## AlPt4 (I4/m, #87)
hybrid DFT (HSE06) results
density of states within about 0.2 eV of the Fermi level: 0.639 states/eV per atom